Task: estimate the DFT (r2SCAN) result for H at the Σ5 (001) twist grain boundary in fcc Cu (lowest-energy site, one solute atom per 0.64 nm²).
Answer: smallest H-Cu spacing around the H solute 1.71 Å, atoms-in-molecules (AIM) charge of the H solute atom -0.26 e and H solute Voronoi volume 7.5 Å3